First-principles data

formula, case, theory, remark, result
wurtzite BeO with Zn on 33.3% of the cation sites, "stress-free, one quasi-random Be32Zn16O48 cell", hybrid DFT (HSE06), not checked against measurements, kt² 1.0 %
Mo at the Σ13 (31-40)[0001] symmetric tilt grain boundary in hcp Ru, one impurity atom per 0.83 nm², RPBE, the same calculation in r2SCAN missed its lab check, "minimum segregation energy over all sites, relative to a substitutional site in bulk Ru (negative if bound) -0.34 eV"